Calculated properties

Formula & System & Functional & Remark & O 1s binding energy shift without final-state effects, relative to the O average in the defect-free film [eV] & O 1s binding energy shift in the initial-state approximation, relative to the same atom without the defect [eV] \\
\hline
amorphous InGaZnO4 & O atom (bonded to 2 In and 1 Ga; 2.67 Å from the defect) at an O vacancy (charge +2; the missing O was bonded to 1 In and 3 Zn; nearest metals Zn at 2.2 Å, In at 2.2 Å, Zn at 2.4 Å, Zn at 2.5 Å and Zn at 3.3 Å) & r2SCAN & not checked against measurements; a learned potential made the glass; without the cell's charged background, about 0.2 eV higher per unit of positive charge; with the core hole its sign may differ & 0.27 & 0.41 \\